HSE06 ΔSCF on r2SCAN geometries gives a Ga atom (neighbours O at 1.80, 1.81 and 1.88 Å; H at 1.61 Å; nearest metal Ga at 3.01 Å; 1.61 Å from the defect) at an O vacancy holding one H (charge +1; as H on metal; the missing O was bonded to 2 In and 1 Ga; nearest metals Ga at 1.8 Å, In at 2.0 Å, In at 2.4 Å, Zn at 3.2 Å and Zn at 3.3 Å) in a-InGaZnO4 model prepared by cooling at 3 K/ps (remark: not checked against measurements; a learned potential made the glass; without the cell's charged background, about 0.2 eV higher per unit of positive charge) a core-level Ga 2p binding-energy shift (relative to its element's mean in the defect-free film) of 0.46 eV.
rev-vdW-DF2//r2SCAN+rVV10 predicts that the reaction [C11H19O2]* + Mo(CO)6 → [C11H19O2]Mo(CO)5* + CO at a full inhibitor layer of 2,2,6,6-tetramethyl-3,5-heptanedione (enol) (bound by Hthd + OH* → C11H19O2* + H2O; 1.4 per nm²), less one molecule per cell, on OH-terminated amorphous SiO2 (4.1 OH nm⁻²) (1.45 nm² surface unit cell) (remark: not checked against measurements; one patch of a glass that a learned potential made; other bonds change too; the slab has a lower form) has a reaction energy (from the separated reactants to the adsorbed products) of 1.17 eV and a reaction energy (from the separated reactants to the separated products) of 1.40 eV.